Simulation summary

## La13Ga2 [P-1], (1-21) face
r²SCAN results
surface energy σ: 0.7 J/m²

## Y2Ge [Pnma], (001) face
r²SCAN results
surface energy σ: 1.1 J/m²

## SrZn4Ge3 [P4/mmm], (102) surface
r²SCAN results
surface energy σ: 0.6 J/m²

## TlCuTe [P21/m], (100) face
r2SCAN+rVV10 results
surface energy σ: 0.3 J/m²

## PaZr2 [Cmcm], (130) face
r2SCAN+rVV10 results
surface energy σ: 1.9 J/m²

## Ti2VO4 [C2/m], (001) face
r2SCAN+U results
surface energy σ: 1.1 J/m²

## Lu2GeTe [I41/amd], (100) face
r2SCAN+rVV10 results
surface energy σ: 0.8 J/m²

## ScAlCO [P63mc], (10-10) face
r²SCAN results
surface energy σ: 1.6 J/m²

## K3Au5Pb [Imma], (110) face
r²SCAN results
surface energy σ: 0.4 J/m²

## FeCo4Ga5 [P4/mmm], (112) face
r²SCAN results
surface energy σ: 1.8 J/m²

## Y2Mn2Co15 [R-3m], (12-32) face
r²SCAN results
surface energy σ: 2.2 J/m²

## CaLaPd [Cmcm], (010) surface
r2SCAN+rVV10 results
surface energy σ: 0.5 J/m²